Calculated properties

| compound | space group | theory | mean nearest-neighbour (NN) distance of gallium for a coordination number of 11 [Å] |
|---|---|---|---|
| Sc<sub>8</sub>In<sub>2</sub>AlGa | Imm2 | r²SCAN | 3.106 |